Sr$_2$Ca$_2$AsBiO [I4mm]; HSE06 hybrid DFT; calculated minimum direct energy gap: 1.600 eV
Zr$_3$PdNi$_3$P$_4$ [Pm]; r2SCAN meta-GGA; density of electronic states g(E) within roughly 0.4 eV on either side of the Fermi level: 0.322 states/eV per atom
AuSbSe [C2/m], at 4 GPa; DFT (PBEsol); density of electronic states g(E) within roughly 0.2 eV on either side of the Fermi level: 0.313 states/eV per atom
ordered Al$_{0.6}$In$_{0.4}$N [Immm], on the lattice of Sc3In2N5; DFT-LDA (remark: doubtful); electron effective mass m*: 0.25 m_0
YPb$_2$ [I4$_1$/amd]; r2SCAN meta-GGA (remark: doubtful: the cell is unstable against strain in DFT); C$_{11}$: 53.86 GPa; C$_{12}$: 49.98 GPa; C$_{13}$: 41.45 GPa; C$_{33}$: 72.89 GPa; C$_{44}$: -10.63 GPa
SrB2PbS6 [R-3]; LAK (remark: doubtful: it includes the strain energy of another functional's geometry); ΔH$_f$: -0.79 eV/atom
Ba$_2$Sc$_2$O$_5$ [P4/mmm]; DFT-LDA; calculated E$_g$: 1.42 eV
Ge3AsO4F3 [R3], at 4 GPa; DFT (PBEsol); hole effective mass (harmonic mean over directions): 2.130 m_0
HfMoS$_3$Te [P3m1]; PBEsol+DMFT; largest screened d-shell local moment in the paramagnetic phase: 0.462 μ_B; highest instantaneous on-site magnetic moment of the d electrons: 1.923 μ_B; effective mass enhancement: 1.147
PbHgS$_2$ [P4/mmm]; BEEF-vdW; calculated E$_g$: 0.00 eV
CoPtCu$_6$ [P$\bar{6}$m2], on the lattice of CoPtNi6; EAM (force field); Voigt–Reuss–Hill shear modulus: 72.28 GPa; E$_{VRH}$: 193.0 GPa; C$_{11}$: 310.1 GPa; C$_{12}$: 171.5 GPa; C$_{13}$: 117.2 GPa; C$_{33}$: 325.1 GPa
Sn$_3$Bi$_2$Se$_3$Te$_3$ [C2/m], +1% biaxial strain in the (010) plane; r2SCAN meta-GGA; average volume per atom: 31.8 A^3/atom
CuAu-type In$_{0.5}$Ga$_{0.5}$As; DFT-LDA; average volume per atom: 24.7 A^3/atom
SmAgPb [P63mc]; DFT (PBEsol); cell parameter a: 4.888 angstrom; c-axis length: 7.385 angstrom; crystal density: 10.11 g/cc; mean nearest-neighbour distance: 2.982 angstrom; shortest bond length from Pb to its first coordination sphere: 2.861 angstrom; largest Pb–ligand distance in the first coordination shell: 3.476 angstrom
W2Pb2S5Se3 [P3m1], at 1 GPa; r2SCAN+rVV10; density of electronic states g(E) within roughly 0.4 eV on either side of the Fermi level: 0.399 states/eV per atom
Ti$_3$NbFe [C2/m], at 6 GPa; r2SCAN meta-GGA; average volume per atom: 14.9 A^3/atom